{"formula": "bare Si(001) slab with the (2×1) reconstruction", "case": "band of the bend of SiH bonded to C and two Si (mixed with the C-Si stretch of SiH3 bonded to C; skeletal bend at C bonded to four Si; the higher in wavenumber of 2 such; one mode per cell) at the reacting site after the step SiH4(g) → SiH3* + H* (at the two atoms of one dimer (bare Si and bare C)), cell area 2.4 nm²", "xc": "PBEsol", "remark": "not checked against measurements; the product may have lower forms; rough, from few k-points", "integrated IR absorption intensity per cell, summed over both in-plane polarisations [km/mol]": 160}
{"formula": "Si2H6 adsorbed on Si-terminated C54-TiSi2(111) precovered with 3.7 N(CH3)2 per nm²", "case": "1.36 nm² cell", "xc": "optB88-vdW//rev-vdW-DF2", "remark": "the same calculation in rev-vdW-DF2 missed its lab check on clean surfaces; an adsorbed state may be short-lived; it may split as it lands; it binds differently on the clean surface", "shift in adsorption energy vs. the clean surface (positive if weaker) [eV]": 0.07}
{"formula": "amorphous mixed oxide of indium, gallium and zinc in the atomic proportions 2:1:1", "case": "O atom (bonded to 2 In, 1 Ga and 1 Zn at 1.87 to 2.26 Å), undefected host, quenched structure no. 3", "xc": "LAK on r2SCAN geometries", "remark": "such values missed their lab check; a learned potential made the glass", "oxygen-17 quadrupolar coupling C_Q [MHz]": 2.26}
{"formula": "SiH3Cl adsorbed on Si-terminated tetragonal WSi2(112)", "xc": "optB88-vdW//rev-vdW-DF2", "remark": "the same calculation in rev-vdW-DF2 missed its lab check", "energy of adsorption (negative = exothermic) [eV]": -0.39, "formation energy E_f with respect to gaseous SiH4, HCl and H2 [eV]": -1.18}
{"formula": "Ru(0001), with a quarter layer of O in hcp hollows (2×2)", "case": "O atom (bonded to 3 Ru of the surface) of reacted O3 (split into O (on Ru) and O2 (on Ru)), coverage 0.99 per nm²", "xc": "RPBE ΔSCF on r2SCAN+rVV10 geometries", "remark": "not checked against measurements; other products may be lower", "O 1s binding energy shift relative to O bonded to O in gas-phase O3, after adding the work function of the adsorbate-free surface [eV]": -6.42}
{"formula": "OH-terminated a-WO3 (4.1 OH/nm²) as a model for tungsten native oxide", "case": "reaction O-H* + Ru(tmm)(CO)3 → O-Ru(CO)3(tmm·H)* (Ru(tmm)(CO)3 = tricarbonyl(trimethylenemethane)ruthenium) at a full inhibitor layer of (dimethylamino)trimethylsilane (bound by SiMe3(NMe2) + H* → SiC3H9* + C2H7N; 2.7 per nm²), 1.46 nm² supercell", "xc": "ωB97M-V//r2SCAN+rVV10", "remark": "not checked against measurements; one patch of a glass that a learned potential made", "ΔE_r for forming the adsorbed products from the non-interacting reactants [eV]": 1.98}
{"formula": "slab model of the monoclinic Hf0.5Zr0.5O2 (001) surface (P21/c, free-standing, 6 cation layers)", "case": "1 H2O adsorbed on each side of the slab per 27 Å² cell, alternating Hf and Zr cation planes", "xc": "HSE06 on r2SCAN+rVV10 geometries", "remark": "not checked against measurements; sensitive to the arrangement of H", "magnitude of the vacuum-level offset between the two faces [eV]": 0.10, "IE shift vs. bare film (from bulk E_v, avg. of both faces) [eV]": -0.57}
{"formula": "polar orthorhombic (Pca21) ZrO2 with Gd on 12.5% of the cation sites and compensating vacancies on 3.12% of the O sites", "case": "(001) growth plane, 0% biaxial strain, disorder represented by a single quasi-random Zr28Gd4O62 supercell", "xc": "PBEsol", "remark": "not checked against measurements; a more distorted form of the stress-free polar phase is lower", "unit-cell parameter a [angstrom]": 5.279, "cell length b [angstrom]": 5.099, "lattice parameter c [angstrom]": 5.153}
{"formula": "SiC (polytype 4H, P63mc) with 7.6×10²⁰ cm⁻³ of N impurities at 1.56% occupancy of the C sublattice", "case": "r2SCAN cell dimensions of the dopant-free crystal, periodic neutral dopants, k site 4-fold coordinated by Si, local point group 3m, spin-orbit effects excluded", "xc": "TASK on r2SCAN geometries", "remark": "not checked against measurements; another form is close in energy, and other methods may prefer it", "rigid-band E_F − E_CBM of the pure host at equal electron concentration [eV]": 0.336, "DOS(E_F) of the pristine host under equivalent rigid-band electron doping [per eV per cm³]": 5.2e+21}
{"formula": "amorphous HfO2 with 6.7 OH per 100 Å² of surface", "case": "ZrCl4 adsorbed, 1.19 nm² supercell", "xc": "rev-vdW-DF2//r2SCAN+rVV10", "remark": "not checked against measurements; includes a surface proton's move; one patch of a glass that a learned potential made", "adsorption energy for molecular (undissociated) adsorption, negative if favourable [eV]": -2.25}
{"formula": "amorphous mixed oxide of indium, gallium and zinc in the atomic proportions 5:1:6", "case": "In atom (bonded to 6 O; 3.93 Å from the defect) at an O vacancy holding two H (charge 0; as two H on metals; the missing O was bonded to 2 In and 1 Ga; nearest metals Ga at 1.8 Å, In at 2.1 Å, Zn at 3.0 Å, In at 3.2 Å and Zn at 3.4 Å)", "xc": "r2SCAN", "remark": "not checked against measurements; a learned potential made the glass; includes a lasting rearrangement of the glass; with the core hole its sign may differ", "In 1s binding energy shift in the initial-state approximation, relative to the In mean in the pristine film [eV]": -0.22, "initial-state chemical shift of the In 1s XPS binding energy from the same atom's defect-free value [eV]": 0.00}
{"formula": "orthorhombic perovskite lead zirconium oxide", "sg": "Pbam, no. 55", "case": "Ca-for-Pb substitution (Ca_Pb), site 4h, CN = 8 (O), d_avg = 2.73 Å, growth conditions minimizing the defect's E_form, μ_Ca − μ_Ca(element) = -5.67 eV, μ_Pb − μ_Pb(element) = -1.39 eV", "xc": "r2SCAN with HSE06 band edges", "remark": "not checked against measurements", "formation energy in the 0 charge state with the Fermi level at the valence band maximum [eV]": 0.19, "formation energy in the -1 charge state with the Fermi level at the valence band maximum [eV]": 4.30, "formation energy in the -2 charge state with the Fermi level at the valence band maximum [eV]": 7.60, "defect formation enthalpy with the Fermi energy at midgap [eV]": 0.19}
{"formula": "elementary step SiH2F* → SiH2* + F* on the NiSi(111) surface", "xc": "non-spin-polarized r2SCAN+rVV10//rev-vdW-DF2", "remark": "the same calculation in rev-vdW-DF2 missed its lab check; these minima needn't be the lowest", "forward reaction barrier relative to the local minimum directly before the TS [eV]": 0.209, "transition-state energy relative to the local minimum just after it on the reaction path [eV]": 0.930}
{"formula": "the gas-phase dissociation Zr(OEt)4⁻ → Zr(OEt)3⁻ + OEt", "xc": "ωB97M-V//ωB97X-D3(BJ)", "remark": "not checked against measurements; a structure keeps a stray imaginary mode; the ion is at best metastable", "dissociation energy at 0 K [eV]": 4.07}
{"formula": "(10-10) slab in vacuum with 6 cation layers cleaved from bulk wurtzite GaN (space group P6_3mc)", "case": "2×1 in-plane cell, uptake of 2 HCl per face per 33 Å²", "xc": "r2SCAN+rVV10", "remark": "not checked against measurements; sensitive to the arrangement of H", "magnitude of the vacuum-level offset between the two faces [eV]": 0.00, "IE shift vs. bare film (from bulk E_v, avg. of both faces) [eV]": 1.60}
{"formula": "5-layer stack of MoS2 in AbA BcB CaC AcA CaC stacking", "case": "anion positions in capital letters, lowest atomic plane first", "xc": "r2SCAN+rVV10", "remark": "not checked against measurements", "average electrostatic potential at the atoms of layer 5 relative to those of layer 4 (layers numbered from the bottom) [mV]": -7.5, "net electron transfer from layer 4 to the overlying layer 5 [×10¹² cm⁻²]": 0.07}